Simulation summary

Within HSE06, MgSn8 (space group I4/mmm) is found to have a density of states within about 0.2 eV of the Fermi energy of 0.459 states/eV per atom.
AlB2-type HfB2 (space group P6/mmm) was studied in rMS-RPBEl, where its density of states within about 0.2 eV of the Fermi energy equals 0.097 states/eV per atom.
Within BEEF-vdW, tetragonal ZrHfGe2Sb2 (space group P4mm) (keeping the ZrNbGe2Sb2 lattice) is found to have a density of states within about 0.2 eV of the Fermi energy of 0.343 states/eV per atom.
Within r2SCAN+rVV10, rhombohedral InCu2Sb (space group R-3m) is found to have a density of states within about 0.2 eV of the Fermi energy of 0.366 states/eV per atom and a mean Fermi speed of 11.38 10⁵ m/s.
Within vdW-DF2, Ti2Ge (space group P4/nmm) is found to have a density of states within about 0.2 eV of the Fermi energy of 1.013 states/eV per atom and a relative total energy (P-62m phase taken as zero) of 12.04 meV per atom.
tetragonal HfZr2Ru3 (space group P4/mmm) (-1.5% [001] uniaxial strain) was studied in PBEsol, where its density of states within about 0.2 eV of the Fermi energy equals 0.294 states/eV per atom, its E_strain equals 3.723 meV per atom and its axial stress under uniaxial loading (tensile positive) equals -4.758 GPa.
tetragonal Hf3Cu (space group P4/mmm) was studied in HSE06, where its density of states within about 0.2 eV of the Fermi energy equals 0.577 states/eV per atom, its mean Fermi speed equals 2.911 10⁵ m/s, its G_VRH equals 59.38 GPa, its VRH Young's modulus equals 151.6 GPa, its C11 equals 196.2 GPa and its C12 equals 63.07 GPa.
orthorhombic Ti3Ag2NiGaAl2 (space group Amm2) was studied in r2SCAN+rVV10, where its density of states within about 0.2 eV of the Fermi energy equals 0.641 states/eV per atom.